RPBE//rev-vdW-DF2 gives the elementary step Ir(acac)(CO)₂* → Ir(acac)(CO)* + CO* on the iridium (211) surface predosed with 5.5 H per nm² (1.82 nm² cell, acac: acetylacetonate) (remark: an adsorbed state may be short-lived; the top lies below the separated reactants or products) an intrinsic activation energy of the surface step, from the adsorbed reactant of -0.01 eV.